Crystal  Case  Theory  Remark  Result
reaction Mo(HN(CH3)2)(N(CH3)2)N* → Mo(N(CH3)2)N* + HN(CH3)2* on Mo/N-terminated β-Mo2N(001)  -  optB88-vdW//rev-vdW-DF2  the same calculation in rev-vdW-DF2 missed its lab check  reaction barrier measured from the adsorbed reactant 1.05 eV
non-crystalline InGaZnO4 formed by cooling at 3 kelvin per picosecond  O atom (bonded to 1 In, 2 Ga and 1 Zn; 3.33 Å from the defect) at interstitial H (charge -1; as a hydroxyl; nearest metals Ga at 2.4 Å, In at 2.5 Å, In at 2.8 Å, In at 3.2 Å and Zn at 3.3 Å)  r²SCAN  not checked against measurements; a learned potential made the glass; it may ionize in a larger cell; metals trap two of the electrons, and in HSE06 such forms are almost never as stable as charge +1; includes a lasting rearrangement of the glass; without the cell's charged background, about 0.2 eV higher per unit of positive charge; with the core hole its sign may differ  initial-state O 1s core-level shift (CLS) from the mean O binding energy in the defect-free film 0.32 eV; initial-state O 1s core-level binding energy shift relative to the same atom in the defect-free structure -0.44 eV